Calculated properties

At the r2SCAN+rVV10 level, KIBr2Cl2 in I-42m shows a density of 3.31 g/cm³, an energy above competing phases of 5 meV/atom and a cohesive energy of 2.21 eV/atom.